First-principles data

compound; symmetry; case; experimental value; functional; result
monoclinic Ge2SiN4; No. 9; +3.6% shear deformation between [100] and [010]; -; GLLB-SC; computed minimum direct energy gap 3.749 eV
rhombohedral Cd2Hg2SeTe3; No. 160; biaxial ε∥ = -0.75%, (0001) plane; -; Stillinger-Weber (force field); "elastic strain energy 0.925 meV per atom; half-trace of the in-plane stress tensor (compression negative) -0.612 GPa"
rhombohedral W2CSi; No. 166; at a pressure of 4.5 GPa; -; PBE; "density of electronic states g(E) within roughly 0.2 eV on either side of the Fermi level 0.534 states/eV per atom; average band velocity magnitude at EF 5.081 10⁵ m/s"
rhombohedral SbI3; R-3; -; band gap 2.2 eV; r2SCAN+D3(BJ); computed energy band gap 2.24 eV